Simulation summary

* TiPd2 in I4/mmm, point defect In_Ti, sublattice concentration 1/9: HSE06 substitution energy 0.61 eV